Calculated properties

oxygen in-diffusion at Rh(111), the most weakly bound atom of an adsorbed layer of 14.2 O atoms/nm² (8 per cell), with the others left on the surface, from its most stable site up to 2.15 Å deep to that 2.15 to 4.3 Å deep by r2SCAN+rVV10 on rescaled rev-vdW-DF2 geometries (remark: not checked against measurements; the slab may have a lower magnetic state) → overall barrier (without zero-point energy) 1.79 eV
an O vacancy holding one H in amorphous Sn-Zn oxide (Sn:Zn = 1:2), mean over sites, Fermi level at the conduction band minimum, against ½O2 and ½H2 by HSE06 (relaxed in HSE06) (remark: a learned potential made the glass; not checked against measurements) → formation energy (charge +1) 3.21 eV
gaseous Ge(SH), name: (sulfanyl)germanium by binary-encounter-Bethe (BEB) theory on G0W0 levels//ωB97X-D3(BJ) (remark: not checked against measurements) → total electron-impact ionization cross section at 50 eV 8.76 Å², total electron-impact ionization cross section at 70 eV 8.52 Å², total electron-impact ionization cross section at 100 eV 7.72 Å², total electron-impact ionization cross section at 200 eV 5.53 Å², total electron-impact ionization cross section at 500 eV 3.00 Å², total electron-impact ionization cross section at 1000 eV 1.76 Å²
monoclinic zirconia (#14), Ru dopant on a Zr site, charge -3, spin 1/2, about C1 symmetry, nucleus: O with 3 Zr at 2.07 to 2.16 Å, 2.99 Å from the atom with the most spin by r2SCAN on HSE06 geometries (remark: this charge is never the stable one) → quadrupole coupling eQVzz/h of ¹⁷O -0.55 MHz, net spin on the atom (in its Voronoi cell) 0.029 electrons